Simulation summary

## rhombohedral ordered Ga<sub>0.5</sub>Al<sub>0.5</sub>N (R3m)
r²SCAN+D3(BJ) results
calculated band gap: 3.3 eV

## monoclinic Al<sub>4</sub>SrS<sub>7</sub> (C2/c), +2% uniaxial deformation along [010]
LDA results
calculated band gap: 2.5 eV

## tetragonal SnCdLi<sub>2</sub>S<sub>4</sub> (I-42m), +3% (001) biaxial strain
PBEsol+D3(BJ) results
calculated band gap: 1.7 eV
observed: unstrained SnCdLi2S4 (Pmn21): optical gap 3.26 eV (diffuse-reflectance spectroscopy)

## tetragonal IrPdLaGe<sub>2</sub> (I-4m2)
BLYP results
calculated band gap: 0.0 eV

## monoclinic Cd<sub>6</sub>Te<sub>5</sub>Se (Cm), +0.75% (010) biaxial strain
TPSSh results
calculated band gap: 1.2 eV

## orthorhombic Pt<sub>5</sub>Mn (Cmmm), +1% (010) biaxial strain
HISS results
calculated band gap: 0.0 eV

## Ge7Si3 (R3m), +0.8% biaxial strain in the (11-20) plane
r²SCAN+SOC results
calculated band gap: 0.5 eV

## In2Ga4PSb5 (P3m1)
LDA results
calculated band gap: 0.0 eV